- a free-standing (111) film of 5 cation layers cut from polar orthorhombic (Pca21) HfO2, polar axis c, with 4 × (O added as a peroxide) on each face per 45 Å² cell: r²SCAN+rVV10 (remark: not checked against measurements; the relaxation didn't fully converge; without spin, though a triplet is lower in r2SCAN+rVV10) mean bond length of peroxide O bound to 1 cation (at the polarization's positive face) 2.06 Å, mean Bader charge of peroxide O bound to 1 cation (at the polarization's positive face) -0.48 e, mean bond length of peroxide O bound to 2 cations (at the polarization's positive face) 2.20 Å, mean Bader charge of peroxide O bound to 2 cations (at the polarization's positive face) -0.58 e, mean bond length of peroxide O bound to 3 cations (at the polarization's positive face) 2.20 Å, mean Bader charge of peroxide O bound to 3 cations (at the polarization's positive face) -0.77 e